DFT results

Task: estimate the r2SCAN+rVV10 result for the reaction AlCl3 → AlCl2* + Cl* at a full inhibitor layer of butanethiol (bound by BuSH → C4H9S* + ½ H2; 6.1 per nm²) on clean (110) surface of tungsten (simulation cell cross-section 1.48 nm²) (remark: the inhibitors move aside, over an unknown barrier).
Answer: Bader atomic charge of the W atom taking part in the reaction, at the transition state -0.04 e, Bader atomic charge of the Al atom taking part in the reaction, at the transition state 1.85 e and Bader atomic charge of the Cl atom taking part in the reaction, at the transition state -0.72 e